Crystal, Case, Functional, Remark, Result
"dehydrated surface of amorphous SiO2 bearing strained, exposed Si centers and 1.4 free OH groups per square nanometer", "reaction [C2H6N]* + Ru(tmm)(CO)3 → [C2H6N]Ru(tmm)(CO)2* + CO (Ru(tmm)(CO)3 = tricarbonyl(trimethylenemethane)ruthenium) at a full inhibitor layer of (dimethylamino)trimethylsilane (bound by SiMe3(NMe2) → SiC3H9* + C2H6N*; 0.7 per nm²), 1.45 nm² cell, gas at 10 Pa", transition-state theory on rev-vdW-DF2//r²SCAN+rVV10, not checked against measurements; an unconfirmed saddle; one patch of a glass that a learned potential made; the slab has a lower form; with estimated vibrations, "log10(net TOF / s⁻¹) at 150 °C, without competing reactions -19.9; log10(net TOF / s⁻¹) at 250 °C, without competing reactions -16.3; log10(net TOF / s⁻¹) at 350 °C, without competing reactions -13.9"
clean TiN (100) facet, "reaction MoCl5 → MoCl4* + Cl* at a full inhibitor layer of pentanenitrile (bound by BuCN → C5H8N* + ½ H2; 2.8 per nm²), less one molecule per cell,, 1.78 nm² cell, gas at 10 Pa", transition-state theory on rev-vdW-DF2//r²SCAN+rVV10, "not checked against measurements; an unconfirmed saddle; its electronic state is in doubt; the product can fall back, so it assumes a further step that takes 1 s; with estimated vibrations", "log10(net TOF / s⁻¹) at 250 °C, without competing reactions 1.5; log10(net TOF / s⁻¹) at 400 °C, without competing reactions 1.2; log10(net TOF / s⁻¹) at 550 °C, without competing reactions 1.1"
bare amorphous HfO2, "reaction Ru(tmm)(CO)3 → RuC7H6O3* (in which its C bonds to the surface's O; Ru(tmm)(CO)3 = tricarbonyl(trimethylenemethane)ruthenium), 1.19 nm² cell, gas at 10 Pa", transition-state theory on ωB97M-V//r²SCAN+rVV10, r2SCAN+rVV10 missed its lab check on sticking probabilities; one patch of a glass that a learned potential made; the adsorbed molecule has a nearly broken bond, "Arrhenius activation energy at 250 °C, relative to the adsorbed state 0.41 eV; log10[k(250 °C)/s⁻¹] for the adsorbed precursor state reacting 8.7; lg(rf / s⁻¹) per site, reverse reaction excluded, T = 250 °C 4.1"
bare Cu(100), "reaction Ru(EtCp)2 → C14H17Ru* + H* (by C-H scission; Ru(EtCp)2 = bis(ethylcyclopentadienyl)ruthenium) at a full inhibitor layer of (dimethylamino)trimethylsilane (bound by SiMe3(NMe2) → SiC5H14N* + ½ H2; 2.0 per nm²), less one molecule per cell,, 1.01 nm² cell", r²SCAN+rVV10, not checked against measurements, "ETS − E(separated reactants) 0.01 eV; transition-state energy difference between the inhibited and uninhibited surfaces (inhibited − uninhibited, each at its best site) 0.14 eV; energy of the adsorbed products relative to the separated reactants -0.83 eV"
bare tungsten(110), "reaction [C6H5N]H* + Ta(NtBu)(NMe2)3 → [C6H5N]Ta(NtBu)(NMe2)2* + HNMe2 (Ta(NtBu)(NMe2)3 = (tert-butylimido)tris(dimethylamido)tantalum) at a full inhibitor layer of aniline (bound by aniline → C6H6N* + ½ H2; 2.7 per nm²), 1.48 nm² cell", r²SCAN+rVV10, not checked against measurements, ETS − E(separated reactants) 0.34 eV; activation barrier from the adsorbed state 1.36 eV; energy of the adsorbed products relative to the separated reactants -0.53 eV; E(separated products) − E(separated reactants) -0.58 eV
bare ruthenium(0001), "reaction [C5H14NSi]* + RuCpEt(CO)2 → Et* + [C5H14NSi]Ru(C5H5)(CO)2* (RuCpEt(CO)2 = dicarbonyl(cyclopentadienyl)(ethyl)ruthenium) at a full inhibitor layer of (dimethylamino)trimethylsilane (bound by SiMe3(NMe2) → SiC5H14N* + ½ H2; 1.9 per nm²), 1.57 nm² cell, gas at 10 Pa", transition-state theory on optB88-vdW//r²SCAN+rVV10, "not checked against measurements; from a constrained structure, not a true saddle; the final products' energy is unknown; with estimated vibrations", "log10(net TOF / s⁻¹) at 150 °C, without competing reactions -32.7; log10(net TOF / s⁻¹) at 250 °C, without competing reactions -27.0; log10(net TOF / s⁻¹) at 350 °C, without competing reactions -23.1"
Mo(110) with a (2×1) overlayer of 0.5 ML O in threefold hollow sites, "reaction [C4H9S]* + MoCl5 → Cl* + [C4H9S]MoCl4 at a full inhibitor layer of butanethiol (bound by BuSH → C4H9S* + ½ H2; 5.0 per nm²), 1.82 nm² cell, gas at 10 Pa", transition-state theory on r²SCAN+rVV10, "not checked against measurements; an unconfirmed saddle; each molecule is taken to wait as the bound ion; the adsorbed precursor is ionized, so this holds only at about one per cell; the separated products may be too high; with estimated vibrations", "log10(net TOF / s⁻¹) at 250 °C, without competing reactions -0.5; log10(net TOF / s⁻¹) at 400 °C, without competing reactions 0.7; log10(net TOF / s⁻¹) at 550 °C, without competing reactions 0.5"